Relaxed structures from a DFT study of Ni at the Σ13 (510)[001] symmetric tilt grain boundary in bcc Mo

They can include metastable forms and reference structures, such as a clean host or a free molecule. Learned potentials proposed many of the starting structures, and made any amorphous part.

A periodic cell (126 Mo and 1 Ni atoms), relaxed in r2SCAN with the first 18 atoms held:
127
Lattice="4.7262 8.0329 0 -4.7262 8.0329 0 0 0 26.3832" pbc="T T T"
Mo -3.151 6.823 0
Mo 0 6.823 0
Mo 3.151 6.823 0
Mo -3.151 9.971 0
Mo 0 9.97 0
Mo 3.151 9.97 0
Mo 0 3.778 1.269
Mo -1.575 11.81 1.269
Mo 1.575 11.81 1.269
Mo 0 0.577 1.606
Mo -1.575 8.61 1.606
Mo 1.575 8.61 1.606
Mo 0 0.577 24.777
Mo -1.575 8.61 24.777
Mo 1.575 8.61 24.777
Mo 0 3.778 25.114
Mo -1.575 11.81 25.114
Mo 1.575 11.81 25.114
Mo -1.576 5.631 2.18
Mo 1.574 5.632 2.18
Mo -0.001 13.663 2.183
Mo -3.151 10.492 2.966
Mo -0.001 10.492 2.969
Mo 3.15 10.492 2.966
Mo -3.15 7.408 3.441
Mo 0 7.409 3.442
Mo 3.15 7.408 3.442
Mo -0.001 4.349 4.156
Mo -1.575 12.38 4.155
Mo 1.574 12.38 4.155
Mo -0.001 1.221 4.717
Mo -1.575 9.257 4.726
Mo 1.574 9.258 4.726
Mo -1.577 6.183 5.31
Mo 1.575 6.183 5.31
Mo -0.001 14.214 5.314
Mo -1.579 3.086 5.963
Mo 1.576 3.086 5.963
Mo -0.002 11.121 5.973
Mo -3.15 8.035 6.572
Mo -0.001 8.035 6.575
Mo 3.147 8.035 6.573
Mo -0.001 4.954 7.178
Mo -1.576 12.984 7.175
Mo 1.573 12.984 7.175
Mo -0.003 1.847 7.801
Mo -1.576 9.884 7.838
Mo 1.571 9.885 7.838
Mo -1.577 6.812 8.424
Mo 1.573 6.812 8.424
Mo -0.002 14.844 8.427
Mo -1.581 3.691 8.974
Mo 1.576 3.691 8.972
Mo -0.002 11.723 9
Mo -0.002 8.65 9.72
Mo -3.144 8.657 9.706
Mo 3.14 8.658 9.708
Mo -3.168 5.591 10.183
Mo -0.003 5.575 10.196
Mo 3.163 5.593 10.181
Mo -0.003 2.402 10.83
Mo -1.572 10.433 10.97
Mo 1.564 10.434 10.97
Mo -1.565 7.44 11.578
Mo 1.567 7.441 11.577
Mo 0.001 15.506 11.571
Mo 1.65 4.297 11.849
Mo -1.659 4.293 11.855
Mo -0.009 12.29 11.921
Ni 0.001 3.102 13.192
Mo 0.002 6.028 13.192
Mo -3.159 6.099 13.192
Mo 3.164 6.098 13.192
Mo -3.113 9.219 13.193
Mo 0 9.218 13.191
Mo 3.112 9.219 13.195
Mo -1.647 4.297 14.535
Mo 1.662 4.295 14.529
Mo 0.012 12.292 14.464
Mo -1.56 7.441 14.806
Mo 1.573 7.44 14.806
Mo 0.006 15.507 14.812
Mo -1.56 10.434 15.412
Mo 1.575 10.433 15.414
Mo 0.007 2.403 15.553
Mo -3.16 5.592 16.203
Mo 0.006 5.576 16.187
Mo 3.171 5.591 16.201
Mo 0.005 8.649 16.663
Mo -3.136 8.657 16.676
Mo 3.148 8.657 16.676
Mo -1.572 3.691 17.412
Mo 1.584 3.691 17.41
Mo 0.005 11.723 17.384
Mo -1.57 6.814 17.961
Mo 1.58 6.813 17.96
Mo 0.005 14.846 17.957
Mo -1.569 9.886 18.545
Mo 1.578 9.886 18.545
Mo 0.005 1.847 18.581
Mo 0.005 4.955 19.205
Mo -1.57 12.984 19.208
Mo 1.579 12.984 19.208
Mo -3.144 8.035 19.811
Mo 0.005 8.036 19.809
Mo 3.154 8.035 19.811
Mo -1.572 3.086 20.421
Mo 1.582 3.087 20.421
Mo 0.005 11.121 20.411
Mo -1.571 6.183 21.074
Mo 1.58 6.183 21.074
Mo 0.005 14.214 21.07
Mo 0.004 1.219 21.665
Mo -1.571 9.256 21.656
Mo 1.578 9.256 21.657
Mo 0.003 4.348 22.227
Mo -1.571 12.38 22.228
Mo 1.578 12.38 22.229
Mo -3.147 7.409 22.943
Mo 0.003 7.41 22.942
Mo 3.153 7.409 22.942
Mo -3.148 10.493 23.417
Mo 0.002 10.492 23.414
Mo 3.153 10.492 23.417
Mo -1.574 5.631 24.203
Mo 1.577 5.632 24.204
Mo 0.001 13.663 24.201

A periodic cell (125 Mo and 1 Ni atoms), relaxed in r2SCAN with the first 18 atoms held:
126
Lattice="4.7262 8.0329 0 -4.7262 8.0329 0 0 0 26.3832" pbc="T T T"
Mo -3.151 6.823 0
Mo 0 6.823 0
Mo 3.151 6.823 0
Mo -3.151 9.971 0
Mo 0 9.97 0
Mo 3.151 9.97 0
Mo 0 3.778 1.269
Mo -1.575 11.81 1.269
Mo 1.575 11.81 1.269
Mo 0 0.577 1.606
Mo -1.575 8.61 1.606
Mo 1.575 8.61 1.606
Mo 0 0.577 24.777
Mo -1.575 8.61 24.777
Mo 1.575 8.61 24.777
Mo 0 3.778 25.114
Mo -1.575 11.81 25.114
Mo 1.575 11.81 25.114
Mo -1.575 5.632 2.205
Mo 1.576 5.633 2.2
Mo 0 13.666 2.203
Mo -3.15 10.503 2.989
Mo 0 10.5 2.983
Mo 3.15 10.5 2.983
Mo -3.15 7.419 3.464
Mo 0 7.418 3.466
Mo 3.152 7.419 3.466
Mo 0.001 4.357 4.18
Mo -1.576 12.391 4.18
Mo 1.576 12.39 4.181
Mo 0.002 1.24 4.753
Mo -1.576 9.273 4.753
Mo 1.576 9.273 4.753
Mo -1.574 6.197 5.343
Mo 1.576 6.199 5.341
Mo 0 14.231 5.341
Mo -1.575 3.101 6.005
Mo 1.575 3.108 6.026
Mo -0.001 11.135 6.005
Mo -3.151 8.055 6.612
Mo -0.002 8.054 6.613
Mo 3.151 8.053 6.614
Mo 0.002 4.966 7.215
Mo -1.578 13 7.214
Mo 1.575 12.997 7.213
Mo 0.002 1.878 7.891
Mo -1.58 9.911 7.891
Mo 1.574 9.911 7.885
Mo -1.582 6.839 8.452
Mo 1.575 6.833 8.462
Mo 0.007 14.873 8.451
Mo -1.567 3.711 9.047
Mo -0.01 11.744 9.046
Mo 1.574 3.716 9.106
Mo -3.151 8.694 9.777
Mo -0.005 8.69 9.762
Mo 3.154 8.693 9.763
Mo -3.153 5.59 10.224
Mo -0.017 5.617 10.214
Mo 3.165 5.622 10.21
Mo 1.571 10.458 11.025
Mo 0.034 2.431 11.081
Mo -1.614 10.458 11.077
Mo 1.577 7.444 11.568
Mo -1.576 7.457 11.589
Mo 0.005 15.492 11.588
Ni 1.583 4.426 11.751
Mo -1.547 4.269 11.928
Mo -0.047 12.304 11.926
Mo -3.147 6.064 13.19
Mo 0.02 6.075 13.171
Mo 3.139 6.082 13.172
Mo -3.148 9.168 13.172
Mo 0.007 9.226 13.17
Mo 3.15 9.229 13.167
Mo 1.584 4.162 14.258
Mo -1.585 4.233 14.455
Mo 0.034 12.265 14.451
Mo -1.576 7.432 14.789
Mo 1.581 7.414 14.768
Mo 0.015 15.465 14.79
Mo 0.018 2.392 15.344
Mo -1.576 10.426 15.344
Mo 1.584 10.401 15.373
Mo 0.029 5.521 16.119
Mo 3.137 5.521 16.117
Mo -3.143 5.554 16.166
Mo -3.144 8.634 16.627
Mo 0.007 8.623 16.625
Mo 3.157 8.622 16.626
Mo -1.568 3.662 17.343
Mo 1.582 3.662 17.299
Mo 0.005 11.695 17.342
Mo -1.566 6.789 17.916
Mo 1.581 6.78 17.904
Mo 0.003 14.821 17.915
Mo 0.007 1.832 18.501
Mo -1.571 9.865 18.501
Mo 1.581 9.862 18.506
Mo 0.006 4.929 19.156
Mo -1.571 12.963 19.155
Mo 1.58 12.962 19.168
Mo -3.146 8.016 19.77
Mo 0.005 8.015 19.769
Mo 3.155 8.016 19.769
Mo -1.57 3.071 20.378
Mo 1.58 3.071 20.369
Mo 0.005 11.103 20.378
Mo -1.569 6.169 21.038
Mo 1.581 6.167 21.036
Mo 0.004 14.201 21.038
Mo 0.004 1.213 21.631
Mo -1.572 9.246 21.631
Mo 1.579 9.245 21.631
Mo 0.004 4.337 22.2
Mo -1.573 12.37 22.198
Mo 1.579 12.37 22.201
Mo -3.148 7.405 22.92
Mo 0.002 7.404 22.918
Mo 3.153 7.405 22.918
Mo -3.148 10.489 23.398
Mo 0.002 10.488 23.4
Mo 3.154 10.487 23.4
Mo -1.574 5.627 24.179
Mo 1.577 5.627 24.179
Mo 0.001 13.66 24.18

A periodic cell (125 Mo and 1 Ni atoms), relaxed in r2SCAN with the first 18 atoms held:
126
Lattice="4.7262 8.0329 0 -4.7262 8.0329 0 0 0 26.3832" pbc="T T T"
Mo -3.151 6.823 0
Mo 0 6.823 0
Mo 3.151 6.823 0
Mo -3.151 9.971 0
Mo 0 9.97 0
Mo 3.151 9.97 0
Mo 0 3.778 1.269
Mo -1.575 11.81 1.269
Mo 1.575 11.81 1.269
Mo 0 0.577 1.606
Mo -1.575 8.61 1.606
Mo 1.575 8.61 1.606
Mo 0 0.577 24.777
Mo -1.575 8.61 24.777
Mo 1.575 8.61 24.777
Mo 0 3.778 25.114
Mo -1.575 11.81 25.114
Mo 1.575 11.81 25.114
Mo -1.575 5.629 2.204
Mo 1.575 5.629 2.204
Mo -0.001 13.662 2.203
Mo -3.153 10.493 2.985
Mo -0.001 10.492 2.984
Mo 3.151 10.493 2.984
Mo -3.15 7.408 3.466
Mo 0 7.408 3.463
Mo 3.15 7.408 3.466
Mo -0.001 4.345 4.189
Mo -1.577 12.377 4.181
Mo 1.575 12.377 4.18
Mo -0.001 1.222 4.75
Mo -1.577 9.255 4.753
Mo 1.575 9.255 4.754
Mo -1.576 6.179 5.346
Mo 1.572 6.178 5.345
Mo -0.002 14.213 5.344
Mo -1.577 3.083 6.009
Mo 1.57 3.082 6.01
Mo -0.003 11.115 6.006
Mo -3.152 8.029 6.613
Mo -0.003 8.029 6.614
Mo 3.147 8.029 6.612
Mo -0.003 4.95 7.247
Mo -1.579 12.975 7.217
Mo 1.573 12.975 7.217
Mo -0.004 1.846 7.877
Mo -1.579 9.877 7.881
Mo 1.571 9.878 7.881
Mo -1.576 6.802 8.472
Mo 1.567 6.801 8.472
Mo -0.005 14.834 8.469
Mo -0.005 11.716 9.044
Mo -1.582 3.684 9.053
Mo 1.572 3.684 9.054
Mo -0.005 8.644 9.768
Mo -3.158 8.655 9.751
Mo 3.148 8.656 9.751
Mo -3.153 5.568 10.23
Mo 3.14 5.569 10.23
Mo -0.006 5.583 10.323
Mo -0.009 2.389 11.02
Mo -1.583 10.421 11.012
Mo 1.564 10.422 11.012
Mo -1.582 7.448 11.609
Mo 1.577 7.448 11.606
Mo -0.002 15.478 11.593
Mo -1.579 4.241 11.947
Mo 1.554 4.242 11.945
Mo -0.014 12.274 11.935
Mo -3.14 6.084 13.192
Ni 0.003 6.086 13.192
Mo 3.141 6.084 13.192
Mo 0 9.124 13.19
Mo -3.155 9.211 13.191
Mo 3.155 9.211 13.191
Mo -1.551 4.243 14.438
Mo 1.581 4.242 14.437
Mo 0.016 12.274 14.449
Mo -1.573 7.447 14.777
Mo 1.586 7.449 14.776
Mo 0.007 15.479 14.791
Mo 0.011 2.388 15.363
Mo -1.562 10.421 15.37
Mo 1.585 10.421 15.372
Mo 0.009 5.583 16.061
Mo -3.138 5.568 16.155
Mo 3.155 5.568 16.154
Mo 0.006 8.643 16.616
Mo -3.147 8.654 16.632
Mo 3.16 8.655 16.633
Mo -1.57 3.684 17.33
Mo 1.584 3.684 17.331
Mo 0.007 11.716 17.341
Mo -1.566 6.803 17.913
Mo 1.577 6.803 17.913
Mo 0.006 14.834 17.916
Mo 0.006 1.847 18.506
Mo -1.569 9.878 18.502
Mo 1.581 9.878 18.502
Mo 0.005 4.95 19.135
Mo -1.571 12.975 19.166
Mo 1.582 12.975 19.167
Mo -3.144 8.029 19.771
Mo 0.006 8.029 19.77
Mo 3.155 8.029 19.771
Mo -1.568 3.082 20.374
Mo 1.578 3.082 20.375
Mo 0.005 11.115 20.379
Mo -1.569 6.178 21.038
Mo 1.579 6.178 21.038
Mo 0.005 14.212 21.04
Mo 0.004 1.22 21.634
Mo -1.572 9.254 21.629
Mo 1.58 9.254 21.63
Mo 0.004 4.345 22.194
Mo -1.572 12.377 22.202
Mo 1.58 12.377 22.203
Mo -3.148 7.409 22.918
Mo 0.003 7.408 22.921
Mo 3.153 7.41 22.918
Mo -3.149 10.493 23.399
Mo 0.002 10.492 23.4
Mo 3.154 10.493 23.399
Mo -1.573 5.629 24.18
Mo 1.577 5.629 24.179
Mo 0.002 13.663 24.181

A periodic cell (125 Mo and 1 Ni atoms), relaxed in r2SCAN with the first 18 atoms held:
126
Lattice="4.7262 8.0329 0 -4.7262 8.0329 0 0 0 26.3832" pbc="T T T"
Mo -3.151 6.823 0
Mo 0 6.823 0
Mo 3.151 6.823 0
Mo -3.151 9.971 0
Mo 0 9.97 0
Mo 3.151 9.97 0
Mo 0 3.778 1.269
Mo -1.575 11.81 1.269
Mo 1.575 11.81 1.269
Mo 0 0.577 1.606
Mo -1.575 8.61 1.606
Mo 1.575 8.61 1.606
Mo 0 0.577 24.777
Mo -1.575 8.61 24.777
Mo 1.575 8.61 24.777
Mo 0 3.778 25.114
Mo -1.575 11.81 25.114
Mo 1.575 11.81 25.114
Mo -1.575 5.63 2.203
Mo 1.574 5.63 2.202
Mo -0.001 13.665 2.201
Mo -3.155 10.497 2.984
Mo -0.001 10.497 2.984
Mo 3.153 10.498 2.984
Mo -3.15 7.413 3.461
Mo 0 7.413 3.46
Mo 3.15 7.413 3.461
Mo -0.001 4.354 4.201
Mo -1.578 12.382 4.179
Mo 1.576 12.381 4.179
Mo -0.001 1.232 4.753
Mo -1.577 9.262 4.751
Mo 1.575 9.262 4.751
Mo -1.574 6.186 5.339
Mo 1.572 6.186 5.339
Mo -0.001 14.218 5.341
Mo -1.576 3.095 6.014
Mo 1.571 3.096 6.015
Mo -0.002 11.125 6.005
Mo -3.157 8.044 6.597
Mo -0.002 8.034 6.609
Mo 3.153 8.044 6.597
Mo -1.58 12.987 7.209
Mo 1.576 12.988 7.209
Mo -0.002 4.972 7.283
Mo -0.003 1.858 7.892
Mo -1.577 9.894 7.873
Mo 1.571 9.895 7.872
Mo -1.593 6.825 8.435
Mo 1.586 6.824 8.435
Mo -0.003 14.84 8.453
Mo -0.003 11.715 9.043
Mo -1.561 3.706 9.063
Mo 1.555 3.706 9.063
Mo -3.149 8.646 9.729
Mo -0.003 8.623 9.744
Mo 3.142 8.647 9.729
Mo -3.138 5.585 10.204
Mo 3.131 5.585 10.204
Ni -0.005 5.798 10.212
Mo -0.005 2.318 11.027
Mo -1.588 10.425 11.018
Mo 1.578 10.425 11.018
Mo -1.589 7.47 11.585
Mo 1.588 7.468 11.584
Mo 0 15.465 11.584
Mo -1.516 4.244 11.821
Mo 1.501 4.241 11.82
Mo -0.01 12.261 11.926
Mo 0.001 6.064 13.09
Mo -3.145 6.073 13.164
Mo 3.147 6.074 13.164
Mo -3.156 9.221 13.217
Mo 0 9.22 13.211
Mo 3.155 9.221 13.216
Mo -1.592 4.211 14.361
Mo 1.608 4.211 14.36
Mo 0.009 12.273 14.445
Mo -1.566 7.418 14.774
Mo 1.575 7.418 14.774
Mo 0.005 15.465 14.788
Mo 0.006 2.396 15.358
Mo -1.567 10.412 15.375
Mo 1.579 10.412 15.376
Mo -3.139 5.546 16.137
Mo 0.005 5.54 16.101
Mo 3.148 5.546 16.136
Mo -3.148 8.634 16.625
Mo 0.003 8.629 16.624
Mo 3.155 8.633 16.625
Mo -1.57 3.668 17.324
Mo 1.577 3.668 17.324
Mo 0.004 11.701 17.346
Mo -1.57 6.786 17.908
Mo 1.576 6.786 17.908
Mo 0.003 14.823 17.912
Mo 0.003 1.834 18.503
Mo -1.573 9.865 18.505
Mo 1.579 9.865 18.506
Mo 0.003 4.931 19.149
Mo -1.574 12.964 19.159
Mo 1.58 12.964 19.16
Mo -3.148 8.017 19.769
Mo 0.003 8.016 19.768
Mo 3.153 8.017 19.768
Mo -1.571 3.072 20.375
Mo 1.578 3.072 20.374
Mo 0.003 11.104 20.379
Mo -1.571 6.169 21.037
Mo 1.578 6.169 21.036
Mo 0.003 14.202 21.037
Mo 0.003 1.213 21.631
Mo -1.573 9.246 21.631
Mo 1.578 9.246 21.631
Mo 0.002 4.337 22.197
Mo -1.574 12.37 22.2
Mo 1.578 12.371 22.2
Mo -3.149 7.405 22.919
Mo 0.002 7.404 22.917
Mo 3.152 7.404 22.918
Mo -3.149 10.488 23.4
Mo 0.002 10.488 23.4
Mo 3.153 10.488 23.4
Mo -1.574 5.627 24.178
Mo 1.576 5.627 24.178
Mo 0.001 13.661 24.178

A periodic cell (125 Mo and 1 Ni atoms), relaxed in r2SCAN with the first 18 atoms held:
126
Lattice="4.7262 8.0329 0 -4.7262 8.0329 0 0 0 26.3832" pbc="T T T"
Mo -3.151 6.823 0
Mo 0 6.823 0
Mo 3.151 6.823 0
Mo -3.151 9.971 0
Mo 0 9.97 0
Mo 3.151 9.97 0
Mo 0 3.778 1.269
Mo -1.575 11.81 1.269
Mo 1.575 11.81 1.269
Mo 0 0.577 1.606
Mo -1.575 8.61 1.606
Mo 1.575 8.61 1.606
Mo 0 0.577 24.777
Mo -1.575 8.61 24.777
Mo 1.575 8.61 24.777
Mo 0 3.778 25.114
Mo -1.575 11.81 25.114
Mo 1.575 11.81 25.114
Mo -1.576 5.63 2.199
Mo 1.575 5.63 2.2
Mo -0.001 13.662 2.203
Mo -3.152 10.495 2.983
Mo 0 10.492 2.982
Mo 3.151 10.495 2.982
Mo -3.151 7.409 3.458
Mo 0 7.409 3.462
Mo 3.151 7.41 3.458
Mo 0 4.345 4.181
Mo -1.575 12.379 4.179
Mo 1.576 12.379 4.179
Mo -1.576 9.257 4.746
Mo 1.576 9.258 4.746
Mo 0 1.228 4.756
Mo -1.575 6.179 5.34
Mo 1.575 6.179 5.339
Mo 0 14.213 5.34
Mo -1.576 3.086 6.007
Mo 1.574 3.086 6.007
Mo -0.001 11.115 6.006
Mo -3.155 8.029 6.594
Mo -0.001 8.035 6.602
Mo 3.152 8.028 6.594
Mo -0.001 4.948 7.214
Mo -1.575 12.979 7.211
Mo 1.573 12.979 7.211
Mo -0.001 1.854 7.889
Mo -1.581 9.886 7.871
Mo 1.578 9.886 7.871
Mo -1.578 6.811 8.447
Mo 1.575 6.811 8.447
Mo -0.002 14.84 8.46
Mo -0.001 11.72 9.041
Mo -1.569 3.687 9.066
Mo 1.566 3.688 9.065
Mo -3.147 8.642 9.709
Mo 3.144 8.641 9.708
Mo -0.002 8.677 9.745
Mo -3.151 5.565 10.235
Mo -0.002 5.629 10.191
Mo 3.145 5.564 10.235
Mo -1.619 10.415 11.005
Mo 1.611 10.415 11.004
Ni -0.005 2.139 11.076
Mo -1.581 7.455 11.577
Mo 1.584 7.455 11.577
Mo 0.002 15.549 11.578
Mo -1.473 4.176 11.866
Mo 1.458 4.176 11.869
Mo -0.007 12.259 11.93
Mo -3.15 6.096 13.172
Mo 0.004 6.098 13.167
Mo 3.156 6.098 13.171
Mo 0.003 9.235 13.228
Mo -3.165 9.265 13.261
Mo 3.171 9.269 13.262
Mo -1.599 4.262 14.383
Mo 1.619 4.262 14.383
Mo 0.011 12.302 14.45
Mo -1.567 7.448 14.784
Mo 1.581 7.447 14.785
Mo 0.007 15.486 14.797
Mo 0.008 2.42 15.357
Mo -1.566 10.436 15.375
Mo 1.582 10.436 15.376
Mo 0.006 5.555 16.134
Mo -3.142 5.572 16.153
Mo 3.154 5.571 16.152
Mo 0.006 8.647 16.635
Mo -3.147 8.654 16.634
Mo 3.158 8.654 16.634
Mo -1.568 3.681 17.332
Mo 1.579 3.682 17.333
Mo 0.005 11.715 17.351
Mo -1.57 6.802 17.918
Mo 1.579 6.802 17.918
Mo 0.004 14.839 17.923
Mo 0.004 1.848 18.512
Mo -1.571 9.879 18.512
Mo 1.58 9.879 18.513
Mo 0.004 4.944 19.164
Mo -1.572 12.976 19.169
Mo 1.58 12.975 19.168
Mo -3.146 8.029 19.778
Mo 0.004 8.028 19.776
Mo 3.155 8.029 19.778
Mo -1.57 3.082 20.381
Mo 1.579 3.082 20.381
Mo 0.004 11.114 20.385
Mo -1.571 6.178 21.043
Mo 1.579 6.178 21.043
Mo 0.004 14.212 21.045
Mo 0.004 1.221 21.636
Mo -1.572 9.253 21.635
Mo 1.579 9.253 21.635
Mo 0.003 4.344 22.204
Mo -1.573 12.377 22.204
Mo 1.579 12.377 22.204
Mo -3.149 7.409 22.924
Mo 0.002 7.408 22.921
Mo 3.153 7.409 22.923
Mo -3.148 10.492 23.402
Mo 0.002 10.492 23.403
Mo 3.153 10.492 23.402
Mo -1.574 5.629 24.184
Mo 1.576 5.629 24.183
Mo 0.002 13.663 24.184

A periodic cell (125 Mo and 1 Ni atoms), relaxed in r2SCAN with the first 18 atoms held:
126
Lattice="4.7262 8.0329 0 -4.7262 8.0329 0 0 0 26.3832" pbc="T T T"
Mo -3.151 6.823 0
Mo 0 6.823 0
Mo 3.151 6.823 0
Mo -3.151 9.971 0
Mo 0 9.97 0
Mo 3.151 9.97 0
Mo 0 3.778 1.269
Mo -1.575 11.81 1.269
Mo 1.575 11.81 1.269
Mo 0 0.577 1.606
Mo -1.575 8.61 1.606
Mo 1.575 8.61 1.606
Mo 0 0.577 24.777
Mo -1.575 8.61 24.777
Mo 1.575 8.61 24.777
Mo 0 3.778 25.114
Mo -1.575 11.81 25.114
Mo 1.575 11.81 25.114
Mo -1.576 5.629 2.196
Mo 1.575 5.628 2.201
Mo -0.001 13.663 2.197
Mo -3.152 10.491 2.979
Mo -0.002 10.493 2.981
Mo 3.15 10.492 2.981
Mo -3.153 7.407 3.46
Mo -0.001 7.407 3.459
Mo 3.149 7.407 3.459
Mo -0.002 4.343 4.178
Mo -1.579 12.376 4.178
Mo 1.573 12.377 4.177
Mo -0.002 1.22 4.746
Mo -1.577 9.253 4.746
Mo 1.573 9.255 4.745
Mo -1.578 6.176 5.337
Mo 1.572 6.179 5.346
Mo -0.003 14.209 5.337
Mo -1.581 3.077 6.001
Mo 1.571 3.081 5.996
Mo -0.003 11.11 6.001
Mo -3.155 8.027 6.605
Mo -0.003 8.023 6.598
Mo 3.146 8.024 6.598
Mo -0.007 4.941 7.213
Mo -1.577 12.974 7.213
Mo 1.571 12.973 7.213
Mo -0.002 1.849 7.865
Mo -1.585 9.882 7.865
Mo 1.57 9.868 7.873
Mo -1.581 6.805 8.457
Mo 1.57 6.795 8.478
Mo -0.006 14.838 8.457
Mo -1.587 3.67 9.032
Mo 1.569 3.677 9.03
Mo -0.001 11.703 9.032
Mo -3.157 8.645 9.738
Mo -0.004 8.65 9.724
Mo 3.143 8.65 9.724
Mo -3.159 5.555 10.219
Mo -0.007 5.583 10.229
Mo 3.141 5.584 10.23
Mo -0.017 2.394 10.995
Mo -1.579 10.427 10.996
Mo 1.566 10.325 11.062
Mo -1.54 7.466 11.579
Ni 1.577 7.582 11.616
Mo -0.041 15.499 11.579
Mo -1.599 4.243 11.916
Mo 1.56 4.276 11.903
Mo -0.006 12.275 11.917
Mo -3.15 6.113 13.178
Mo -0.005 6.131 13.181
Mo 3.159 6.127 13.181
Mo -3.152 9.265 13.215
Mo 0.009 9.297 13.234
Mo 3.14 9.296 13.233
Mo -1.555 4.253 14.433
Mo 1.593 4.282 14.43
Mo 0.014 12.285 14.434
Mo 1.582 7.478 14.741
Mo -1.57 7.455 14.787
Mo 0.009 15.488 14.788
Mo 0.02 2.416 15.385
Mo -1.571 10.448 15.385
Mo 1.588 10.445 15.398
Mo 0.009 5.575 16.147
Mo 3.16 5.575 16.147
Mo -3.142 5.573 16.155
Mo -3.143 8.657 16.639
Mo 0.009 8.658 16.635
Mo 3.156 8.659 16.635
Mo 1.583 3.688 17.348
Mo -1.566 3.688 17.35
Mo 0.006 11.72 17.35
Mo -1.569 6.809 17.922
Mo 1.582 6.815 17.907
Mo 0.007 14.842 17.922
Mo 0.007 1.852 18.517
Mo -1.57 9.886 18.517
Mo 1.581 9.886 18.521
Mo 0.006 4.95 19.169
Mo -1.57 12.983 19.169
Mo 1.581 12.982 19.171
Mo -3.145 8.033 19.78
Mo 0.006 8.034 19.78
Mo 3.156 8.034 19.781
Mo -1.569 3.087 20.386
Mo 1.581 3.086 20.386
Mo 0.005 11.119 20.386
Mo -1.571 6.182 21.046
Mo 1.58 6.183 21.042
Mo 0.005 14.216 21.046
Mo 0.004 1.223 21.637
Mo -1.571 9.256 21.637
Mo 1.58 9.257 21.639
Mo 0.004 4.348 22.206
Mo -1.572 12.381 22.206
Mo 1.579 12.381 22.207
Mo -3.148 7.411 22.924
Mo 0.004 7.41 22.925
Mo 3.153 7.411 22.925
Mo -3.148 10.494 23.404
Mo 0.002 10.494 23.403
Mo 3.154 10.495 23.404
Mo -1.574 5.63 24.185
Mo 1.577 5.63 24.183
Mo 0.001 13.663 24.184

A periodic cell (125 Mo and 1 Ni atoms), relaxed in r2SCAN with the first 18 atoms held:
126
Lattice="4.7262 8.0329 0 -4.7262 8.0329 0 0 0 26.3832" pbc="T T T"
Mo -3.151 6.823 0
Mo 0 6.823 0
Mo 3.151 6.823 0
Mo -3.151 9.971 0
Mo 0 9.97 0
Mo 3.151 9.97 0
Mo 0 3.778 1.269
Mo -1.575 11.81 1.269
Mo 1.575 11.81 1.269
Mo 0 0.577 1.606
Mo -1.575 8.61 1.606
Mo 1.575 8.61 1.606
Mo 0 0.577 24.777
Mo -1.575 8.61 24.777
Mo 1.575 8.61 24.777
Mo 0 3.778 25.114
Mo -1.575 11.81 25.114
Mo 1.575 11.81 25.114
Mo -1.576 5.63 2.192
Mo 1.575 5.63 2.193
Mo -0.001 13.662 2.193
Mo -3.151 10.491 2.976
Mo -0.001 10.491 2.978
Mo 3.15 10.492 2.978
Mo -3.151 7.408 3.455
Mo -0.001 7.408 3.455
Mo 3.15 7.408 3.455
Mo -0.001 4.346 4.171
Mo -1.577 12.378 4.171
Mo 1.574 12.378 4.171
Mo -0.002 1.222 4.739
Mo -1.576 9.255 4.74
Mo 1.574 9.255 4.742
Mo -1.577 6.179 5.33
Mo 1.573 6.18 5.331
Mo -0.003 14.212 5.331
Mo -1.579 3.084 5.992
Mo 1.572 3.084 5.988
Mo -0.003 11.117 5.992
Mo -3.154 8.03 6.595
Mo -0.003 8.03 6.595
Mo 3.147 8.03 6.594
Mo -0.003 4.946 7.204
Mo -1.58 12.979 7.204
Mo 1.571 12.978 7.202
Mo -0.007 1.853 7.856
Mo -1.578 9.886 7.856
Mo 1.571 9.883 7.864
Mo -1.578 6.806 8.449
Mo -0.007 14.838 8.45
Mo 1.57 6.807 8.455
Mo -1.584 3.69 9.024
Mo 1.57 3.682 9.024
Mo -0.001 11.723 9.023
Mo -3.156 8.644 9.713
Mo -0.004 8.657 9.732
Mo 3.144 8.657 9.732
Mo -3.158 5.573 10.217
Mo -0.004 5.563 10.22
Mo 3.14 5.563 10.22
Mo -0.003 2.382 10.984
Mo -1.593 10.416 10.987
Mo 1.566 10.434 10.996
Mo -1.575 7.474 11.581
Mo 1.574 7.461 11.595
Mo -0.002 15.507 11.582
Mo -1.585 4.25 11.93
Mo 1.559 4.243 11.937
Mo -0.017 12.281 11.928
Mo -3.149 6.145 13.193
Mo -0.004 6.099 13.193
Mo 3.16 6.097 13.192
Mo -0.077 9.242 13.189
Mo 3.226 9.24 13.193
Ni -3.137 9.478 13.189
Mo 1.593 4.244 14.45
Mo -1.555 4.248 14.455
Mo 0.011 12.281 14.456
Mo -1.568 7.475 14.802
Mo 1.584 7.462 14.789
Mo 0.006 15.508 14.803
Mo 0.02 2.382 15.397
Mo -1.571 10.414 15.398
Mo 1.587 10.434 15.388
Mo -3.141 5.571 16.166
Mo 0.012 5.563 16.165
Mo 3.157 5.563 16.165
Mo -3.144 8.642 16.67
Mo 0.008 8.656 16.651
Mo 3.157 8.656 16.651
Mo -1.571 3.69 17.36
Mo 1.583 3.681 17.36
Mo 0.012 11.722 17.361
Mo -1.567 6.807 17.935
Mo 1.582 6.808 17.93
Mo 0.005 14.839 17.936
Mo 0.004 1.854 18.527
Mo -1.567 9.886 18.528
Mo 1.582 9.884 18.519
Mo 0.007 4.946 19.179
Mo -1.571 12.979 19.179
Mo 1.581 12.978 19.181
Mo -3.145 8.03 19.789
Mo 0.006 8.029 19.789
Mo 3.156 8.03 19.79
Mo -1.57 3.084 20.392
Mo 1.581 3.084 20.396
Mo 0.006 11.117 20.392
Mo -1.569 6.178 21.053
Mo 1.581 6.18 21.053
Mo 0.005 14.211 21.054
Mo 0.004 1.221 21.643
Mo -1.571 9.253 21.643
Mo 1.58 9.254 21.642
Mo 0.005 4.346 22.212
Mo -1.571 12.379 22.211
Mo 1.58 12.378 22.212
Mo -3.148 7.409 22.929
Mo 0.003 7.409 22.929
Mo 3.154 7.409 22.929
Mo -3.147 10.492 23.408
Mo 0.003 10.492 23.406
Mo 3.154 10.492 23.406
Mo -1.574 5.63 24.191
Mo 1.577 5.63 24.191
Mo 0.002 13.663 24.191
